First-principles data

We ran DFT-r2SCAN on Ba4Bi3MgO12 (Im-3m, No. 229) and found that its NN Bi–O separation is 2.10 Å, its NN Mg–O separation is 2.15 Å and its NN Ba–O separation is 3.01 Å.